Calculated properties

Crystal & Space group & Theory & Remark & Enthalpy of formation [eV atom⁻¹] \\
\hline
ZrMo2N3 & P-6m2 & GAM & - & 0.02 \\
Cd1 Pb3 S3 Se1 & R3m & optB86b-vdW & - & -0.64 \\
C2 Ga1 S1 Ti4 & P$\bar{6}$m2 & AM05 & - & -1.07 \\
strontium scandium niobium oxide (Sr$_2$ScNbO$_6$) & Fm$\bar{3}$m & rev-vdW-DF2 & doubtful: it includes the strain energy of another functional's geometry & -3.37 \\